r2SCAN meta-GGA run on PdCd₇Hg₈O₁₆ (C2/m, #12), (1 3 0) slab finished: surface energy = 0.47 J/m²